Simulation summary

Compound	System	Functional	Remark	Result
a-Si:H (10% H, H12Si108 cell)	reaction Si-H + CH3OH → Si-OCH3 + H2 of one molecule with one Si-H bond, lowest value found among bonds of this type	PBE0-D3(BJ) on r²SCAN+rVV10 geometries	barely checked against measurements; a learned potential made the glass; some cells of the glass have a lower form; probably about 0.2 eV too low, to judge by coupled cluster on molecules	energy of the transition state with respect to the separated reactants (free molecule and glass) 1.21 eV
amorphous SiOCN with 11% H (modelled as Si40O40N18C10H14)	reaction Si-C + H2S → Si-SH + H-C of one molecule with one Si-C bond, at one 1.88 Å bond picked as typical, with the attacked Si bonded to 2 O, 1 N and 1 C, and the leaving C to 4 Si at angles of 105°, 111° and 122° to the bond	rev-vdW-DF2 on r²SCAN+rVV10 geometries	barely checked against measurements; the glass is a bond-switching model; probably about 0.2 eV too low, to judge by coupled cluster on molecules	energy of the transition state with respect to the separated reactants (free molecule and glass) 2.42 eV; activation barrier ΔE‡ referenced to the molecule's most stable precursor state at the bond 2.79 eV
Ge(100) 2×1 with both atoms of every dimer bearing one H	etch step I(g) → I (on its neighbour Ge), with the surface's Ge-Ge (the named bond) parted, and Ge-H formed (the first reaction of I• near the Ge-Ge dimer bond of (*Ge)2(*GeH)GeI), cell area 1.28 nm²	HSE06-D3(BJ)//r²SCAN+rVV10	this method missed its lab check on barriers; a barrierless path may exist; another bond may react more easily; semilocal DFT tends to lower or remove radicals' barriers; without the halogen atom's spin-orbit coupling	transition-state energy vs. reactants at infinite separation -0.79 eV
glassy As2Se3	reaction As-Se + H2 → As-H + H-Se of one molecule with one As-Se bond, one bond selected for low E_TS, r = 2.67 Å, CN(attacked As) = 3 Se, CN(leaving Se) = 2 As, θ(As–Se–As) = 108°	r²SCAN+rVV10	barely checked against measurements; a learned potential made the glass; probably about 0.2 eV too low, to judge by coupled cluster on molecules	energy of the transition state with respect to the separated reactants (free molecule and glass) 1.19 eV; activation barrier ΔE‡ referenced to the molecule's most stable precursor state at the bond 0.89 eV